Computed values

Within r²SCAN, Mo2TaS6 [C2/m, monoclinic] (remark: doubtful: it includes the strain energy of another functional's geometry) is found to have an E_form of -1.0 eV atom⁻¹.
Within HSE06, NbWCu2Al4 [C2, monoclinic] is found to have an E_form of -0.1 eV atom⁻¹.
Ni3AuCu2Sn2 [Amm2, orthorhombic] was studied in optPBE-vdW (remark: doubtful: it includes the strain energy of another functional's geometry), where its E_form equals 0.0 eV atom⁻¹.
Ni2AgRu4 [Imm2, orthorhombic] was studied in PBEsol, where its E_form equals 0.2 eV atom⁻¹.
Within r²SCAN, Mg4ZrTiO8 [P-1] is found to have an E_form of -3.2 eV atom⁻¹.
Within rev-vdW-DF2, B4NP2As [Pmm2, orthorhombic] is found to have an E_form of 0.2 eV atom⁻¹.
Within HSE06, yttrium orthophosphate [P6_222, hexagonal] is found to have an E_form of -3.1 eV atom⁻¹.
Within PBEsol, Na2InBO4 [I-4, tetragonal] is found to have an E_form of -1.9 eV atom⁻¹.
KBi2NbO6 [C2/m] was studied in r²SCAN, where its E_form equals -2.0 eV atom⁻¹.
Within rVV10, Fe4IrCoGe2 [P-4m2, tetragonal] (remark: doubtful: it includes the strain energy of another functional's geometry) is found to have an E_form of 0.0 eV atom⁻¹.
Na2MoF6 [P-31m, trigonal] was studied in MS1 (remark: doubtful: it includes the strain energy of another functional's geometry), where its E_form equals -2.6 eV atom⁻¹.
Ag5Pt5Sn2 [Pmmm, orthorhombic] was studied in r²SCAN, where its E_form equals -0.1 eV atom⁻¹.
Within SevenNet-l3i5 (machine-learned potential), SrLa2PbO6 [R-3, rhombohedral] is found to have an E_form of -2.5 eV atom⁻¹.
BeHg3Se2Te2 [Cmm2, orthorhombic] was studied in BEEF-vdW, where its E_form equals -0.1 eV atom⁻¹.
Fe5Co2Sn [I4/mmm, tetragonal] was studied in MACE-MPA-0 (machine-learned potential) (remark: doubtful: it relaxed to a cell whose proportions differ from the given one's by over 8%), where its E_form equals 0.1 eV atom⁻¹.
Ti5In11 [P4mm, tetragonal] was studied in mBEEF (remark: doubtful: it includes the strain energy of another functional's geometry), where its E_form equals -0.2 eV atom⁻¹.
Within MS-PBEl, Sc5Ag4Zn [P4/mmm, tetragonal] (remark: doubtful: it includes the strain energy of another functional's geometry) is found to have an E_form of -0.4 eV atom⁻¹.
Within HSE06, TaAu3 [Pmmn, orthorhombic] is found to have an E_form of 0.0 eV atom⁻¹.
MgSn4S5 [I4/m] was studied in MACE-MPA-0 (machine-learned potential), where its E_form equals -0.6 eV atom⁻¹.
Y3Sc3C2 [C2/m, monoclinic] (C2/m atomic arrangement with 61% mixed pairs) was studied in SevenNet-l3i5 (machine-learned potential), where its E_form equals -0.4 eV atom⁻¹.
Within PBEsol, Hf2Co4MgZn [Amm2, orthorhombic] is found to have an E_form of -0.2 eV atom⁻¹.
Within r²SCAN, AlGaNAs [Pmm2, orthorhombic] is found to have an E_form of -0.5 eV atom⁻¹.
Within HSE06, BaTeWO6 [P3, trigonal] is found to have an E_form of -2.1 eV atom⁻¹.
Hf2Mo [C2/m, monoclinic] was studied in PET-OMat-S (machine-learned potential), where its E_form equals 0.0 eV atom⁻¹.
LiMgFeO3 [Imm2] was studied in PBEsol (remark: doubtful: it relaxed to a cell whose proportions differ from the given one's by over 8%), where its E_form equals -2.0 eV atom⁻¹.
Within PBEsol, IrAlO4 [Pmmm, orthorhombic] (Pmmm atomic arrangement with 50% mixed pairs) is found to have an E_form of -1.7 eV atom⁻¹.
H4Hg2As2BrCl [Pmm2] was studied in r2SCAN+D3(BJ), where its E_form equals -0.2 eV atom⁻¹.
Ni5Li2Sn [I4/mmm, tetragonal] was studied in SevenNet-0 (machine-learned potential) (remark: doubtful: it relaxed to a cell whose proportions differ from the given one's by over 8%), where its E_form equals -0.1 eV atom⁻¹.
Within PBEsol, K2LiScBr6 [P4/mbm, tetragonal] is found to have an E_form of -1.8 eV atom⁻¹.
B5P2AsSb2 [R3m, rhombohedral] was studied in PBEsol, where its E_form equals 0.1 eV atom⁻¹.
Within PBEsol, Ti3TaC2N2 [R-3m, rhombohedral] is found to have an E_form of -1.4 eV atom⁻¹.
wurtzite HgS [P63mc] was studied in PBEsol, where its E_form equals -0.2 eV atom⁻¹. Measurements on HgS (P3121) find a formation enthalpy of -58.2 kJ/mol (298 K, red form).